[BEEF-vdW] Ge₅SnS₅Te in P3m1, no. 156: formation energy = -0.24 eV per atom
[AM05] orthorhombic copper germanium selenide: formation energy = -0.13 eV per atom [observed: formation enthalpy -174.5 kJ/mol (298 K, EMF)]
[optB86b-vdW] Sc₃Co₂Al₄ in P-6, no. 174, spins ferromagnetic (remark: doubtful: it includes the strain energy of another functional's geometry): formation energy = -0.54 eV per atom
[HSE06 hybrid DFT] GdScCu₄ in P2₁/m, no. 11 (remark: doubtful: it includes the strain energy of another functional's geometry): formation energy = -0.16 eV per atom
[DFT-LDA] Mn₃Al₂Sn in Cmmm, no. 65 (remark: doubtful: it includes the strain energy of another functional's geometry): formation energy = -0.02 eV per atom
[DFT-LDA] ordered PbGe₀.₇₅Sn₀.₂₅ in Cmm2, no. 35 (remark: doubtful: it includes the strain energy of another functional's geometry): formation energy = 0.26 eV per atom
[optB88-vdW] Zr₃Ti₃Sn₂Ga in P-62m, no. 189 (remark: doubtful: it includes the strain energy of another functional's geometry): formation energy = -0.44 eV per atom
[vdW-DF-cx] TaPtS2Se2 in Pm (remark: doubtful: it includes the strain energy of another functional's geometry): formation energy = -0.63 eV per atom
[vdW-DF3-opt2] K₅H₄F in R-3m, no. 166: formation energy = -0.81 eV per atom
[DFT-LDA] ordered Hf₀.₇₅Zr₀.₂₅S₂ in R-3m, no. 166 (remark: doubtful: it includes the strain energy of another functional's geometry): formation energy = -1.79 eV per atom
[SCAN] PbSi8C in R3m (remark: doubtful: it includes the strain energy of another functional's geometry): formation energy = 0.36 eV per atom
[WC] WTiSiC3 in P3m1 (remark: doubtful: it includes the strain energy of another functional's geometry): formation energy = 0.11 eV per atom